Simulation summary

Within PBEsol on HSE06 geometries, silicon at the aluminum position adjacent to yttrium at the aluminum position in wurtzite AlN (charge 0, spin 1/2, about C1 symmetry, nucleus: Y with 5 N at 2.15 to 2.92 Å, part of the defect, 2.96 Å from the atom with the most spin) is found to have a Voronoi spin population of the atom of 0.154 electrons.
the gas-phase reaction La(OMe)3 + NH3 → La(NH2)(OMe)2 + MeOH was studied in transition-state theory on r2SCAN-D4//ωB97M-V (remark: not checked against measurements; the saddle lies below the separated products; the reactants first form a complex; the barrier from the reactants' complex may be much higher), where its log10 of the pseudo-first-order rate constant in s⁻¹ at 100 Pa of co-reactant and 300 °C equals -0.2.